Computed values

formula  space group  system  theory  remark  result
trigonal Pt₂CoFe₃  P3m1, trigonal  -  PET-OMat-S (machine-learned potential)  -  formation energy 0.02 eV per atom
GeSb2Se4  I-4m2  at 0.5 GPa  r²SCAN  -  volume 25.8 Å³ per atom
KCrSe2  R-3m  +0.5% biaxial strain in the (0001) plane  GGA-PBE  -  strain normal to the (0001) plane -0.336 %
tetragonal Ni₂ThGe₂  I4/mmm, tetragonal  under biaxial strain of +0.75% in the (001) plane  r²SCAN  -  lowest optical phonon at the zone centre (negative if imaginary) 28.00 cm⁻¹
monoclinic Zr₂As₃NS₁₂  Pm, monoclinic  -  GGA-PBE  -  mean electron effective mass 0.63 electron masses
tetragonal MnCu₂SiTe₄  I-42m, tetragonal  pressurized to 4 GPa  GGA-PBEsol  -  net magnetic moment 0.59 μB per atom
trigonal Sn₃Ge₅  P3m1, trigonal  under biaxial strain of -1% in the (0001) plane  GGA-PBE  -  volume 28.2 Å³ per atom
Cu2NCl  P3m1  -  PET-OMat-S (machine-learned potential)  -  volume 14.8 Å³ per atom
PdSi4  Ccce  -  PET-OMAD-S (machine-learned potential)  -  shear modulus (Hill average) 52.19 GPa; Young's modulus (Hill average) 138.0 GPa; highest zone-centre vibration of the computed cell 384.8 cm⁻¹; Poisson's ratio (Hill average) 0.322; longitudinal speed of sound in a polycrystal 6.413 km/s; transverse speed of sound in a polycrystal 3.287 km/s
PbHfCSn  R3m  -  r2SCAN+rVV10  -  density of states within about 0.2 eV of the Fermi level 0.249 states/eV per atom
rhombohedral Ga₂InScO₆  R3, rhombohedral  -  GW (G0W0@PBE)  -  calculated band gap 4.40 eV
SnGe3Se4  Pm  -2.4% uniaxial strain along [010]  rev-vdW-DF2  -  longest distance from Ge to its first shell of neighbours 2.624 Å; mean transverse strain 1.057 %
tetragonal ZrHfGe₂O₈  I-4, tetragonal  -  SevenNet-l3i5+D3(BJ) (machine-learned potential)  -  lowest optical phonon at the zone centre (negative if imaginary) 142.1 cm⁻¹
zinc-blende SiGe  F-43m  -  r²SCAN  -  bulk modulus 86 GPa
rhombohedral SnY₂SrO₆  R32, rhombohedral  -  PW91  doubtful  hole mass (harmonic mean over directions) 2.435 m_e
TlGaSeTe  P-6m2  -  PBE+D3(BJ)  -  volume 30.2 Å³ per atom